DFT results

When Zr(NEtMe)4 adsorbed on Si0.5Ge0.5(100), with OH on each dimer's Si and H on its Ge, on alternate sides of the row (coverage 0.41 per nm², reacted: ZrC12H33N4 (with H from the surface, on O)) is calculated with RPBE-D3//r2SCAN+rVV10 (remark: not checked against measurements; one random arrangement of the alloy; other products may be lower), the reactive adsorption energy relative to the gas-phase molecule (negative = exothermic) is -2.15 eV.
When SiH3(NiPr2) adsorbed on Ge(100)-(2×1), with one OH and one H on each dimer, and every OH on the same side of the row (coverage 0.78 per nm², reacted: split into SiC6H17NO (with OH from the surface, unbound) and H (on Ge), 1 Si-H bond opened) is calculated with r2SCAN+rVV10 (remark: not checked against measurements; other products may be lower), the reactive adsorption energy relative to the gas-phase molecule (negative = exothermic) is -1.57 eV.
When HBr on clean amorphous Al2O3 (coverage 0.90 per nm², reacted: split into Br (on Al) and H (on O), 1 Br-H bond opened) is calculated with r2SCAN+rVV10 (remark: not checked against measurements; one small patch, and a learned potential made the glass; other products may be lower), the reactive adsorption energy relative to the gas-phase molecule (negative = exothermic) is -2.39 eV.
We ran r2SCAN+rVV10 on acetic acid adsorbed on fluorinated rutile GeO2(110), with 5.6 terminal F and 5.6 bridging F per nm² (coverage 0.93 per nm², reacted: split into C2H4OF (with F from the surface, unbound) and O (on Ge), 1 C-O bond opened) (remark: not checked against measurements; depends on the slab's thickness; other products may be lower) and found that its reactive adsorption energy relative to the gas-phase molecule (negative = exothermic) is -0.89 eV.
When hexafluorobutadiene adsorbed on hydroxylated monoclinic HfO2(001), with 7.6 bridging OH per nm² (coverage 0.95 per nm², reacted: C4HF6 (with H from the surface, on Hf and O)) is calculated with r2SCAN+rVV10 (remark: not checked against measurements; other products may be lower), the reactive adsorption energy relative to the gas-phase molecule (negative = exothermic) is -1.65 eV.
We ran r2SCAN+rVV10 on acetic acid adsorbed on hydroxylated tetragonal SrTiO3(001), SrO-ended, with 3.3 OH that bridge two Sr and 3.3 lattice OH per nm² (coverage 0.83 per nm², reacted: split into C2H3O2 (on Sr) and H (on O), 1 O-H bond opened) (remark: not checked against measurements; the real surface's reconstruction is left out; the surface is metastable, as it has a lower form; other products may be lower) and found that its reactive adsorption energy relative to the gas-phase molecule (negative = exothermic) is -2.16 eV.
When XeF2 adsorbed on bare MgO(100) (coverage 0.71 per nm², reacted: split into Xe (unbound) and 2 × F (on Mg), 2 Xe-F bonds opened) is calculated with rev-vdW-DF2//r2SCAN+rVV10 (remark: not checked against measurements; other products may be lower), the reactive adsorption energy relative to the gas-phase molecule (negative = exothermic) is -0.90 eV.
We ran r2SCAN+rVV10 on SiHCl3 adsorbed on bare Cu(100) (coverage 0.99 per nm², reacted: split into SiHCl2 (on Cu) and Cl (on Cu), 1 Si-Cl bond opened) (remark: this method missed its lab check; other products may be lower) and found that its reactive adsorption energy relative to the gas-phase molecule (negative = exothermic) is -1.82 eV.
We ran RPBE on OH adsorbed on Co(0001) bearing a monolayer H overlayer in fcc hollows (coverage 1.19 per nm², reacted: OH2 (with H from the surface, unbound)) (remark: not checked against measurements; other products may be lower) and found that its reactive adsorption energy relative to the gas-phase molecule (negative = exothermic) is -2.72 eV.
We ran rev-vdW-DF2//r2SCAN+rVV10 on TaCl5 adsorbed on hydroxylated wurtzite ZnO(0001) with 5.6 bridging OH per nm² (coverage 0.92 per nm², reacted: split into TaCl4 (on O and Zn) and Cl (on Zn), 1 Ta-Cl bond opened) (remark: not checked against measurements; the slab has an unscreened polarization field; other products may be lower) and found that its reactive adsorption energy relative to the gas-phase molecule (negative = exothermic) is -4.46 eV.
When O2 on an initially clean (100) surface of TiC (coverage 0.82 per nm², reacted: split into 2 × O (on C and Ti), 1 O-O bond opened) is calculated with vdW-DF2 (remark: the same calculation in r2SCAN+rVV10 missed its lab check; other products may be lower), the reactive adsorption energy relative to the gas-phase molecule (negative = exothermic) is -4.99 eV.
We ran rev-vdW-DF2//r2SCAN+rVV10 on NH2 adsorbed on β-Si3N4(0001) with 6.0 Cl and 6.0 NH per nm² (coverage 0.67 per nm², reacted: its N on 1 Si, Cl came loose from the slab, and in the surface 1 Si-Cl bond opened) (remark: not checked against measurements; other products may be lower) and found that its reactive adsorption energy relative to the gas-phase molecule (negative = exothermic) is -1.06 eV.
When Si2H6 on pristine cubic (bixbyite) Y2O3(111) (coverage 0.52 per nm², reacted: split into SiH3 (on Y) and SiH3 (on O), 1 Si-Si bond opened) is calculated with HSE06-D3//r2SCAN+rVV10 (remark: not checked against measurements; other products may be lower), the reactive adsorption energy relative to the gas-phase molecule (negative = exothermic) is -2.49 eV.
We ran RPBE-D3//r2SCAN+rVV10 on MoO2Cl2 adsorbate on GaN(0001) with H atop three out of four surface Ga atoms (coverage 0.95 per nm², reacted: MoO2HCl2 (with H from the surface, on Ga and H)) (remark: not checked against measurements; the slab has an unscreened polarization field; other products may be lower) and found that its reactive adsorption energy relative to the gas-phase molecule (negative = exothermic) is -1.35 eV.
When SiH2(NHtBu)2 adsorbed on bare β-Ga2O3(010) (coverage 0.49 per nm², reacted: split into SiC4H11N (on Ga and O) and C4H11N (unbound), 1 Si-H and 1 Si-N bonds opened and 1 N-H bond formed) is calculated with r2SCAN+rVV10 (remark: not checked against measurements; the surface is metastable, as it has a lower form; other products may be lower), the reactive adsorption energy relative to the gas-phase molecule (negative = exothermic) is -3.71 eV.
When HfCp(NMe2)3 adsorbed on bare C54-TiSi2(001) (coverage 0.64 per nm², reacted: split into HfC6H18N3 (on Si and Ti) and C5H5 (on Ti), 5 Hf-C bonds opened) is calculated with rev-vdW-DF2 (remark: not checked against measurements; the thin slab distorts; the surface is metastable, as it has a lower form; other products may be lower), the reactive adsorption energy relative to the gas-phase molecule (negative = exothermic) is -2.40 eV.
When acetic acid adsorbed on bare diamond(100), with symmetric dimers (2×1) (coverage 0.99 per nm², reacted: split into C2H3O2 (on C) and H (on C), 1 O-H bond opened) is calculated with rev-vdW-DF2//r2SCAN+rVV10 (remark: the same calculation in r2SCAN+rVV10 missed its lab check; other products may be lower), the reactive adsorption energy relative to the gas-phase molecule (negative = exothermic) is -4.21 eV.
We ran RPBE-D3//r2SCAN+rVV10 on AlMe2(OiPr) adsorbed on Si(111), with one Cl on each top Si atom (coverage 0.87 per nm², reacted: split into AlC4H10OCl (with Cl from the surface, unbound) and CH3 (on Si), 1 Al-C bond opened) (remark: not checked against measurements; counts from the monomer, though the vapour can be largely dimers; other products may be lower) and found that its reactive adsorption energy relative to the gas-phase molecule (negative = exothermic) is -1.39 eV.
We ran r2SCAN+rVV10 on SF6(ads) on clean Al(111) (coverage 0.91 per nm², reacted: split into SF3 (unbound) and 3 × F (on Al), 3 S-F bonds opened) (remark: this method missed its lab check; other products may be lower) and found that its reactive adsorption energy relative to the gas-phase molecule (negative = exothermic) is -4.76 eV.
When Cl2(ads) on clean Pd(111) (coverage 0.95 per nm², reacted: split into 2 × Cl (on Pd), 1 Cl-Cl bond opened) is calculated with r2SCAN+rVV10 (remark: this method missed its lab check), the reactive adsorption energy relative to the gas-phase molecule (negative = exothermic) is -4.22 eV.
When N2H4 adsorbed on bare Ti(0001) (coverage 0.84 per nm², reacted: split into 2 × NH2 (on Ti), 1 N-N bond opened) is calculated with rev-vdW-DF2 (remark: the same calculation in r2SCAN+rVV10 missed its lab check; the program warned about an electronic state; other products may be lower), the reactive adsorption energy relative to the gas-phase molecule (negative = exothermic) is -5.39 eV.
We ran r2SCAN+rVV10 on dicobalt hexacarbonyl tert-butylacetylene (CCTBA) on bare tantalum (110) (coverage 0.81 per nm², reacted: split into Co2C12H9O6 (on Ta) and H (on Ta), 1 C-H bond opened) (remark: this method missed its lab check; other products may be lower) and found that its reactive adsorption energy relative to the gas-phase molecule (negative = exothermic) is -13.29 eV.
When HBr on an initially clean (110) surface of GaSb (coverage 0.63 per nm², reacted: split into Br (on Ga) and H (on Sb), 1 Br-H bond opened) is calculated with rev-vdW-DF2//r2SCAN+rVV10 (remark: the same calculation in r2SCAN+rVV10 missed its lab check; other products may be lower), the reactive adsorption energy relative to the gas-phase molecule (negative = exothermic) is -0.94 eV.
When adsorption structure of Br2 on bare, non-hydroxylated m-ZrO2(-111) (coverage 0.75 per nm², reacted: split into Br (on Zr) and Br (on O and Zr), 1 Br-Br bond opened) is calculated with RPBE-D3//r2SCAN+rVV10 (remark: not checked against measurements; other products may be lower), the reactive adsorption energy relative to the gas-phase molecule (negative = exothermic) is -0.60 eV.